Computed values

HSE06 ΔSCF on r2SCAN geometries run on monoclinic ZrO2 in P21/c, Ge on Zr's site next to Nb on Zr's site, charge -1, atom: Ge with 3 O at 1.94 to 2.03 Å, part of the defect (remark: such values missed their lab check) finished: Ge 2p core-level shift with respect to Ge_Zr in the 0 charge state = -2.10 eV
PBEsol ΔSCF on HSE06 geometries run on GeO2 film on the Ge(001) substrate, Ge atom (bonded to 2 O at 1.77 to 1.78 Å and 2 Ge at 2.44 to 2.46 Å; 0.6 Å into the amorphous GeO2 from the interface) in a stack (remark: atoms' shifts narrowly missed their lab check; one small model of the interface; includes this model's interface dipole) finished: Ge 2p BE shift (reference: mean Ge⁰ peak position inside the Ge layer) = 0.82 eV, initial-state contribution to the Ge 2p core-level shift relative to the mean line inside the Ge = 0.13 eV, final-state term of ΔEB(Ge 2p) relative to the mean line in the Ge interior = 0.69 eV